First-principles data

Within DFT-r2SCAN, ScVNi2Sn2 [R3m] is found to have a theoretical band gap of 0.50 eV.
Within DFT-r2SCAN, a (211)-oriented SrGa2Te4 surface [I-4] is found to have a surface energy of 0.37 J/m2.
Within perturbation theory (r2SCAN), Mg3ZnO4 [Pmn2_1] is found to have an electronic permittivity, as AMSET was given it of 3.1.
Within r2SCAN with the coupling to phonons, Sc4Zn3Ga [R-3m] is found to have a Sommerfeld coefficient γ in r2SCAN of 17.46 mJ/(mol K²).
The (110) surface of CaW2Al4 [I4/mmm] was studied in DFT-r2SCAN, where its surface energy equals 1.67 J/m2.
Within r2SCAN, from the optical spectrum, HfAl4C4 [P-3m1] is found to have a plasma energy of the free electrons of 1.82 eV.
Cs2NaNbSe4 [Fddd] was studied in DFT-HSE06, where its theoretical band gap equals 2.79 eV.
Within r2SCAN+rVV10, MgAl2Te2S2 [R-3m] is found to have a density-of-states mass of the electrons of 1.70 mₑ, a density-of-states mass of the holes of 1.73 mₑ, an electrons' least distance to the next band, among the states near their edge of 0.16 eV, an electron mass in the lightest direction of 0.27 mₑ, an electron mass in the heaviest direction of 1.75 mₑ and a distance from the electrons' edge to the other spin's of 0.00 eV.
Within DFT-HSE06, Bi2O3 (bismuth oxide) [Pccn] is found to have a theoretical band gap of 3.19 eV. When Bi2O3 (α, monoclinic, P21/c) is measured, the band gap is 2.8 eV.
Within DFT-HSE06, RbW2O6 [R3m] is found to have a volume of 15.1 Å³/atom.
InS (indium monosulfide) [Pnnm] was studied in DFT-HSE06, where its complexity factor of the holes in HSE06 equals 2.3, its hole mass in HSE06, in the lightest direction equals 0.35 mₑ, its hole mass in HSE06, in the heaviest direction equals 1.18 mₑ, its least vertical distance from the holes' band to the next, near its edge, in HSE06 equals 0.51 eV, its assured complexity factor of the holes in HSE06 equals 2.3 and its assured density-of-states mass of the holes in HSE06 equals 1.00 mₑ.
Within r2SCAN+D4, WSeS [P-3m1] is found to have a bulk modulus of 54 GPa.
a (111)-oriented Tm2Hg surface [Pnma] was studied in r2SCAN+rVV10, where its work function equals 3.08 eV.
a (310)-oriented LuCu4Al8 surface [I4/mmm] was studied in DFT-r2SCAN, where its work function equals 4.28 eV.
Within DFT-HSE06, calcium-ferrite-type CaGa2O4 [Pnma] is found to have a theoretical band gap of 5.12 eV.
Within DFT-r2SCAN, Sm3CuO [Cmcm] (remark: 4f moments left out) is found to have a net magnetic moment of 0.06 μB/atom.